Q: What does Boltzmann equation in PET-OMat, on a structure that the potential relaxed and DFT didn't give for Sr2Co(SeO3)3 (P-1) (temperature: 300) (remark: without scattering by spins)?
A: The Tr(κL)/3 at 300 K (BTE, ML interatomic potential) is 0.85 W/m·K, the MLIP-BTE lattice thermal conductivity κL in the best-conducting direction at 300 K is 1.03 W/m·K, the lowest principal lattice thermal conductivity (LTC) at 300 K from a phonon BTE calculation with a machine learning potential (MLP) is 0.72 W/m·K, the highest-to-lowest directional ratio of lattice thermal conductivity κl at 300 K obtained by solving the BTE with a machine learning potential (MLP) is 1.42, the MLIP-BTE average κ_lat at 300 K with no isotope scattering is 0.86 W/m·K and the a-axis lattice thermal conductivity at 300 K (BTE, machine-learned potential) is 0.80 W/m·K.

Q: What does the Bethe-Salpeter equation for an X-ray absorption spectrum (on r²SCAN's bands) give for Cu2CdGeSe2S2 (C2)?
A: The BSE absorption cross-section at the first S K-edge peak is 0.19 Mb.

Q: What does r²SCAN give for the (001) surface of HfZr2C3 (Immm)?
A: The workfunction is 4.08 eV.

Q: What does r²SCAN+rVV10 give for the (210) orthorhombic magnesium germanium nitride surface (remark: may be polar)?
A: The E_surf is 2.23 J m⁻².